Simulation summary

| crystal | space group | system | theory | result |
|---|---|---|---|---|
| MnCoBi2O6 | C2/c | - | r²SCAN+U | percent expansion of the a axis for 1% volume expansion 0.38; per cent change in b-axis length for a unit-cell volume change of 1 per cent 0.44; percent c-axis strain at 1% volumetric strain 0.22 |
| V2Pd3S8 | P-3m1 | temperature: 300 K | r²SCAN+rVV10 | third-order force as a percentage of the second-order force for classical thermal displacements 18; % of heat-carrying phonon scattering from 4ph processes 10; 100 × κ_C/(κ_P + κ_C) 3 |